Calculated properties

rev-vdW-DF2 run on Al(CH3CH(CH2)CH3)I2(ad) dissociation to AlI2(ad) + CH3CH(CH2)CH3(ad) over Al3Ti(110) (Al termination) (remark: this method missed its lab check; an adsorbate has partly split) finished: ETS − EIS, with the adsorbed reactant as initial state = 0.41 eV
scalar-relativistic r2SCAN run on sodium–rubidium neutral-atom pair in isolation, Na → Rb (at rest), vs. E_lab, classical scattering on the repulsive part of V(r), lowest state found (remark: not checked against measurements) finished: −(1/N)(dE/dx)_n at E = 127 eV = 146 eV Å², −(1/N)(dE/dx)_n at E = 381 eV = 239 eV Å², −(1/N)(dE/dx)_n at E = 1269 eV = 392 eV Å², −(1/N)(dE/dx)_n at E = 3807 eV = 529 eV Å²
B2GP-PLYP-D3(BJ)//ωB97X-D3(BJ) run on gaseous Co(MeCp)(CO), name: carbonyl(methylcyclopentadienyl)cobalt (remark: not checked against measurements) finished: anion vertical detachment energy = 0.71 eV
transition-state theory on rev-vdW-DF2//r2SCAN+rVV10 run on Cu(111) (clean surface), reaction [C4H9N]H* + RuO4 → [C4H9N]ORuO2(OH)* at a full inhibitor layer of butylamine (bound by BuNH2 → C4H10N* + ½ H2; 6.1 per nm²), surface cell area 1.48 nm², p = 10 Pa (remark: not checked against measurements; an unconfirmed saddle; the adsorbed precursor is ionized, so this holds only at about one per cell; with estimated vibrations) finished: base-10 logarithm of the per-site net rate in s⁻¹ at 150 °C, assuming no competing reactions = -5.8, base-10 logarithm of the per-site net rate in s⁻¹ at 250 °C, assuming no competing reactions = -4.7, base-10 logarithm of the per-site net rate in s⁻¹ at 350 °C, assuming no competing reactions = -5.4
r2SCAN ΔSCF on r2SCAN+rVV10 geometries run on bare Ir(111), C atom (in C2H6Ga; bonded to 3 H and Ga; one of 2 alike) of the adsorbed product of the step GaMe3 → GaMe2* + Me*, coverage 0.98 per nm² (remark: its lab check passed, but had no case like this; the product may have lower forms) finished: Fermi-referenced C 1s XPS binding energy calibrated to a single measured peak = 282.64 eV
rev-vdW-DF2 with HSE06 band edges run on As2Se3 (C2/m), Si dopant on an As site (SiAs), 4i site, CN = 6 (Se), d_avg = 2.68 Å, each μ equal to that of the pure element (remark: not checked against measurements) finished: E_form (EF at midgap) = -0.27 eV, equilibrium charge state for a mid-gap Fermi level = 1 e
HSE06 on r2SCAN geometries run on Ga2O3 with an amorphous structure, O atom (bonded to 3 Ga; to 2 Ga without the defect; 3.04 Å from the defect) at an O vacancy (charge 0; the missing O was bonded to 3 Ga; nearest metals Ga at 1.7 Å, Ga at 1.9 Å, Ga at 3.1 Å, Ga at 3.2 Å and Ga at 3.7 Å) (remark: such values missed their lab check; a learned potential made the glass; includes a lasting rearrangement of the glass) finished: C_Q (e²qQ/h) of ¹⁷O = -5.39 MHz
rev-vdW-DF2//r2SCAN+rVV10 run on clean Ge(001) 2×1, reaction C (adatom) + Ge (top layer) → C (top layer) + Ge (adatom) (an adatom's exchange into the top layer), in-plane supercell area 2.56 nm² (remark: not checked against measurements) finished: reaction energy = -0.86 eV